Simulation summary

Compound; Functional; Adatom–Ru bond length (shortest) at the lowest-barrier diffusion transition state [angstrom]; Saddle-point height over the outermost atom of the clean surface, lowest-energy hopping path [angstrom]; q_Bader(TS), lowest-barrier hop [e]; abs(ms) of the adatom from Hirshfeld partitioning, saddle point of the lowest-barrier hop [μB]
individual Au adatom on Ru(0001) at +3% (tensile) in-plane biaxial strain; r²SCAN+rVV10; 2.62; 2.17; -0.30; 0.00